With r2SCAN ΔSCF on r2SCAN+rVV10 geometries, we obtain for a surface Ti atom (bonded to 5 N, and to N of the adsorbate; 0.4 Å above the adsorbate-free surface's top heavy atom) beside intact adsorbed NH on bare TiN (100) substrate (surface coverage 0.86 nm⁻²) (remark: its lab check passed, but had no case like this; a bond of the surface opens) a ΔBE(Ti 2p3/2) vs. the substrate peak of 0.37 eV, a Ti 2p3/2 BE shift from the substrate line (initial-state part only) of -0.45 eV and a final-state contribution to the Ti 2p3/2 core-level shift relative to the substrate peak of 0.82 eV.
With PBEsol ΔSCF on r2SCAN+rVV10 geometries, we obtain for a surface Ti atom (bonded to 5 O, and to O of the adsorbate; 0.9 Å below the adsorbate-free surface's top heavy atom; one of 2 alike) beside intact adsorbed acetylacetone (enol) on bare (101) surface of anatase TiO2 (surface coverage 0.86 nm⁻²) (remark: less sure, as electrons probably drifted into a level that the hole pulls down; less sure for a transition metal in a compound) a ΔBE(Ti 2p3/2) vs. the substrate peak of -0.13 eV.